Simulation summary

Calculations on Gd2Pt3InGa4 (Cmc21) with r²SCAN yield a mean Bader effective charge QB of Gd of 1.61 e, a mean Bader effective charge QB of Pt of -1.56 e, a mean Bader effective charge QB of In of 0.57 e and a mean Bader effective charge QB of Ga of 0.22 e.

With r²SCAN, we obtain for TbAg2O4 (C2/c) (remark: 4f levels left out) an energy above the convex hull of 0.0 meV per atom, a density of 8.24 g/cc and a total moment (4f moments not included) of 0.00 μB per formula unit.

Calculations on Sc2Ni4P3 (P-62m) with r²SCAN yield a 11 component of the elastic stiffness tensor in Voigt notation of 300 GPa, a 12 component of the elastic stiffness tensor in Voigt notation of 117 GPa, a 13 component of the elastic stiffness tensor in Voigt notation of 109 GPa, a 33 component of the elastic stiffness tensor in Voigt notation of 282 GPa and a 44 component of the elastic stiffness tensor in Voigt notation of 86.3 GPa.

With r²SCAN, we obtain for YSc5Ag4 (P4/mmm) a log-log slope of magnetic moment versus volume of -0.60 and a bulk modulus B of 72.5 GPa.

With r²SCAN, we obtain for Mg4Pt2In5 (P2/m) a bare plasma frequency ωpl of 5.68 eV, a root-mean-square Fermi velocity of 8.71 ×10⁵ m/s, a ρλ of 14.1 ×10⁻¹⁶ Ω m², a smallest principal plasma frequency of 4.84 eV, a largest intraband plasma frequency of 6.31 eV and a resistivity scaling figure of merit ρλ for the best axis of 11.7 ×10⁻¹⁶ Ω m².

With r²SCAN, we obtain for Sc3CuAl (Cmcm) a mean atoms-in-molecules (AIM) basin volume for Sc of 14.6 Å3, a mean atoms-in-molecules (AIM) basin volume for Cu of 24.2 Å3 and a mean atoms-in-molecules (AIM) basin volume for Al of 28.8 Å3.

Calculations on VSb4O12 (P1) with r²SCAN+U yield a B0 of 123 GPa.

With r²SCAN+U, we obtain for CsCu3Zn2V2O10Cl (C2) a mean Bader effective charge QB of Cs of 0.92 e, a mean Bader effective charge QB of Cu of 1.21 e, a mean Bader effective charge QB of Zn of 1.42 e, a mean Bader effective charge QB of V of 2.29 e, a mean Bader effective charge QB of O of -1.12 e and a mean Bader effective charge QB of Cl of -0.75 e.

Calculations on Sr2MoO5 (C2/m) with HSE06 yield a calculated band gap Eg of 3.71 eV.

Calculations on CsCeMnO3 (Cmcm) with r²SCAN+U yield a mean Bader effective charge QB of Cs of 0.82 e, a mean Bader effective charge QB of Ce of 2.04 e, a mean Bader effective charge QB of Mn of 1.34 e and a mean Bader effective charge QB of O of -1.40 e.

With r²SCAN, we obtain for LaCu2Zn2 (I4/mmm) a La 5d projected DOS at the Fermi level (states/eV per La atom) of 1.26, a La 4f projected DOS at the Fermi level (states/eV per La atom) of 0.15, a Cu 3d projected DOS at the Fermi level (states/eV per Cu atom) of 0.092 and a Zn 3d projected DOS at the Fermi level (states/eV per Zn atom) of 0.009.

With r²SCAN, we obtain for Ba2PuSbO6 (I4/m) an energy offset ΔE to the next same-spin valence band of 0.05 eV.

With r²SCAN+rVV10, we obtain for ordered Mg0.5Hg0.5Te (Pmn21) a 44 component of the elastic stiffness tensor in Voigt notation of 18.7 GPa, a 55 component of the elastic stiffness tensor in Voigt notation of 19.1 GPa and a 66 component of the elastic stiffness tensor in Voigt notation of 7.5 GPa.

With r²SCAN, we obtain for BaIrAl9 (P63/mmc) an average interband ε₂ between 800 and 2500 nm of 46.

Calculations on Na3La2(BO3)3 (Amm2) with r²SCAN shifted to the HSE06 gap yield a refractive index along the a axis at 589 nm of 1.73, an index of refraction along b at a wavelength of 589 nm of 1.74 and an index of refraction along c at a wavelength of 589 nm of 1.73.

With r²SCAN, we obtain for Hf3Zr3ZnSb2 (P-62m) an absorption cross section per unit volume of a small sphere in water from 400 to 700 nm of 15 μm²/μm³ and an absorption cross section per unit volume of a small sphere in water from 700 to 1350 nm of 4.4 μm²/μm³.

With r²SCAN, we obtain for Ag2(NO3)Br (Pnma) a splitting of the top two valence bands of 0.00 eV.

With r²SCAN, we obtain for LaPd3Zn2 (P6/mmm) an imaginary dielectric function ε2 (interband only) at 0.5 eV of 63, an imaginary dielectric function ε2 (interband only) at 0.75 eV of 50, an imaginary dielectric function ε2 (interband only) at 1 eV of 28, an imaginary dielectric function ε2 (interband only) at 1.25 eV of 24, an imaginary dielectric function ε2 (interband only) at 1.5 eV of 23 and an imaginary dielectric function ε2 (interband only) at 2 eV of 15.

With r²SCAN, we obtain for ZrTi2NiIr2Al3 (Amm2) an imaginary dielectric function ε2 (interband only) at 0.5 eV of 14, an imaginary dielectric function ε2 (interband only) at 0.75 eV of 23, an imaginary dielectric function ε2 (interband only) at 1 eV of 44, an imaginary dielectric function ε2 (interband only) at 1.25 eV of 48, an imaginary dielectric function ε2 (interband only) at 1.5 eV of 40 and an imaginary dielectric function ε2 (interband only) at 2 eV of 25.

Calculations on RbGaUBr6 (P-31c) with r²SCAN+U shifted to the HSE06 gap yield a calculated E_onset − Eg of 0.04 eV, a direct absorption onset at α = 10 μm⁻¹ of 4.03 eV, an α at 589 nm (direct transitions only) of 0.00 per μm and an ideal solar conversion efficiency of a 0.5 micron thick PV cell without phonon-assisted absorption of 6.4 %.

Calculations on MgNi4CoO8 (P-1) with r²SCAN+U yield a Mg-site Vzz of -0.89 ×10²¹ V/m², a Mg-site field-gradient asymmetry parameter of 0.66, a Mg quadrupolar coupling constant CQ (absolute value) of 4.30 MHz, a frequency of the uppermost Mg NQR line of 1.20 MHz, a Co-site Vzz of -15.9 ×10²¹ V/m² and a Co-site field-gradient asymmetry parameter of 0.19.

With r²SCAN, we obtain for TlBi2O4Cl (P4/mmm) a heat of formation of -1.20 eV atom⁻¹.

Calculations on Co3ZnGa2 (P4/mmm) with r²SCAN yield a B0 of 153 GPa.

With r²SCAN, we obtain for Zr3Cu3O (Fd-3m) a mean atoms-in-molecules (AIM) basin volume for Zr of 15.3 Å3, a mean atoms-in-molecules (AIM) basin volume for Cu of 15.8 Å3 and a mean atoms-in-molecules (AIM) basin volume for O of 10.1 Å3.